First-principles data

Zr6SiGeO16 (space group #5), with the lattice vectors of Zr6TiGeO16 by PBE → hole effective mass (harmonic mean over directions) 2.193 m_e